r²SCAN predicts that BaNi₂Ge₂ (I4/mmm, No. 139) has an electrons per atom (filled shells, Ge 4p) of 3.3 and a band centre from the Fermi level (filled shells, Ge 4p) of -2.97 eV.

r2SCAN+U+rVV10 gives RbSnVCl6 (P312) an electrons per atom (filled shells, Rb 4p) of 6.0, a band centre from the valence band top (filled shells, Rb 4p) of -10.06 eV, an electrons per atom (filled shells, Sn 5s) of 1.9, a band centre from the valence band top (filled shells, Sn 5s) of -4.83 eV, an electrons per atom (filled shells, Sn 5p) of 1.3 and an electrons per atom (filled shells, V 3d) of 3.4.

r²SCAN gives ordered Ba₀.₅Ca₀.₅Au₂In (R3̄m, No. 166) an electrons per atom (filled shells, Ba 5p) of 6.0, a band centre from the Fermi level (filled shells, Ba 5p) of -13.85 eV, an electrons per atom (filled shells, Au 5d) of 9.7, a band centre from the Fermi level (filled shells, Au 5d) of -4.66 eV, an electrons per atom (filled shells, In 5s) of 1.5 and a band centre from the Fermi level (filled shells, In 5s) of -5.71 eV.

r²SCAN predicts that Fe₂NbGe (Fm3̄m, No. 225) has an electrons per atom (filled shells, Fe 3d) of 6.9, a band centre from the Fermi level (filled shells, Fe 3d) of -2.25 eV, an electrons per atom (filled shells, Nb 4d) of 4.4, a band centre from the Fermi level (filled shells, Nb 4d) of -3.25 eV, an electrons per atom (filled shells, Ge 4s) of 1.3 and a band centre from the Fermi level (filled shells, Ge 4s) of -10.39 eV.

r2SCAN+rVV10 gives GdInI (P3̄m1, No. 164) an electrons per atom (filled shells, Gd 5d) of 2.0, an electrons per atom (filled shells, Gd 4f) of 7.1, a band centre from the valence band top (filled shells, Gd 4f) of -6.29 eV, an electrons per atom (filled shells, In 5s) of 1.0, a band centre from the valence band top (filled shells, In 5s) of -6.16 eV and an electrons per atom (filled shells, In 5p) of 2.3.

r²SCAN gives Cu₄Au₃Al₂ (P1̄, No. 2) an electrons per atom (filled shells, Cu 3d) of 9.8, a band centre from the Fermi level (filled shells, Cu 3d) of -3.02 eV, an electrons per atom (filled shells, Au 5d) of 9.7, a band centre from the Fermi level (filled shells, Au 5d) of -5.50 eV, an electrons per atom (filled shells, Al 3p) of 2.7 and a band centre from the Fermi level (filled shells, Al 3p) of -4.40 eV.

r2SCAN+U gives Ca₂TiVO₆ (C2/m, No. 12) an electrons per atom (filled shells, Ti 3d) of 1.9, a band centre from the valence band top (filled shells, Ti 3d) of -4.51 eV, an electrons per atom (filled shells, V 3d) of 2.9, a band centre from the valence band top (filled shells, V 3d) of -3.79 eV, an electrons per atom (filled shells, O 2p) of 5.1 and a band centre from the valence band top (filled shells, O 2p) of -3.55 eV.

r²SCAN predicts that MnPtCuZn (F4̄3m, No. 216) has an electrons per atom (filled shells, Zn 3d) of 10 and a band centre from the Fermi level (filled shells, Zn 3d) of -7.63 eV.